hexagonal SrCdAsH (space group #186) was studied in r²SCAN, where its modulus of the hydrogen nuclear quadrupole coupling e²Qq/h equals 0.022 MHz and its maximum hydrogen nuclear quadrupole resonance (NQR) frequency equals 0.017 MHz.
tetragonal SrHg₂CdF₈ (space group #119) was studied in r²SCAN, where its Cd–F nearest-neighbor distance equals 2.36 angstrom, its Hg–F nearest-neighbor distance equals 2.41 angstrom and its Sr–F nearest-neighbor distance equals 2.46 angstrom.
Within r²SCAN, monoclinic Li₂Mg₃TiO₆ (space group #12) is found to have a hole mass 6° off the ab-plane normal of 0.94 m0, a hole effective mass at 6° from the a axis of 2.2 m0 and a hole eff. mass (b direction) of 4.4 m0.
triclinic Ni₂V₃W(PO₄)₆ (space group #1) was studied in r2SCAN+U, where its hole effective density of states (Nv) at room temperature equals 5.8e+20 cm⁻³, its VB1–VB2 splitting in the spin channel of the VBM equals 0.13 eV and its separation of the valence-band edges of the two spin channels equals 0.06 eV.
La2ScIn (space group I4/mmm) was studied in r²SCAN, where its spectral width of the indefinite-permittivity range equals 0.00 eV and its average imaginary part of the interband relative permittivity (800–2500 nm) equals 39.
orthorhombic Ta₂NbRh (space group #40) was studied in r²SCAN, where its plasma frequency ωp equals 3.74 eV, its rms Fermi velocity ⟨v_F²⟩^(1/2) equals 4.65 ×10⁵ m/s, its product of electrical resistivity ρ and carrier mean free path λ equals 16.9 ×10⁻¹⁶ Ω m², its minimum plasma frequency equals 3.73 eV, its largest principal value of ωp equals 3.76 eV and its best-axis ρλ equals 16.7 ×10⁻¹⁶ Ω m².
Within r2SCAN shifted to the HSE06 gap, rhombohedral ZnTe₆O₁₃ (space group #148) is found to have a long-wavelength refractive index of 2.19, an ion-clamped dielectric constant of 4.80, an index of refraction at 589 nm of 2.27, a birefringence Δn at long wavelengths of 0.077, a 589 nm birefringence of 0.097 and an Abbe no. of 21.
ScHfGa2 (space group P4/mmm) was studied in r²SCAN, where its avg. Bader charge (Sc) equals 1.30 e, its avg. Bader charge (Hf) equals 0.96 e and its avg. Bader charge (Ga) equals -1.13 e.
Within r2SCAN+rVV10, monoclinic C₁₂H₉GdN₂O₈ (space group #9) is found to have a spin splitting between the valence band edges of 0.00 eV and a width of the fully spin-polarized energy window above the CBM of 0.01 eV.
TaMoMn4 (space group F-43m) was studied in r²SCAN, where its plasma frequency ωp equals 1.70 eV, its rms Fermi velocity ⟨v_F²⟩^(1/2) equals 1.22 ×10⁵ m/s and its product of electrical resistivity ρ and carrier mean free path λ equals 22.6 ×10⁻¹⁶ Ω m².
Within r2SCAN+rVV10, cubic CuPd₅Te₈ (space group #216) is found to have a Vzz at the Cu nucleus of 0.00 ×10²¹ V/m².
cubic CsC₁₀ (space group #204) was studied in r2SCAN shifted to the HSE06 gap, where its long-wavelength refractive index equals 3.53, its ion-clamped dielectric constant equals 12.5, its index of refraction at 589 nm equals 3.16, its energy at which direct absorption first reaches 1 per micrometre equals 0.90 eV, its computed optical absorption onset relative to Eg equals 0.00 eV and its energy at which direct absorption first reaches 10 per micrometre equals 0.94 eV.
SrMn(SeO4)2 (space group R-3) was studied in r2SCAN+U, where its avg. Bader charge (Sr) equals 1.72 e, its avg. Bader charge (Mn) equals 1.64 e, its avg. Bader charge (Se) equals 2.93 e and its avg. Bader charge (O) equals -1.15 e.
monoclinic RbCuAu₂S₂ (space group #12) was studied in r2SCAN+rVV10 shifted to the HSE06 gap, where its n at 589 nm along the indicatrix axis 11° from the crystallographic c axis equals 2.36, its index of refraction at 11° to the a-axis for a wavelength of 589 nm equals 2.78 and its b-axis refractive index at 589 nm equals 2.87.
tetragonal La₂Au₃ZnGa₄ (space group #115) was studied in r²SCAN, where its Re εr at 633 nm wavelength equals -1.9 and its optical dielectric constant (imaginary part, 633 nm) equals 20.
orthorhombic CoPt₂ (space group #63) was studied in r²SCAN, where its formation energy equals -0.12 eV atom⁻¹.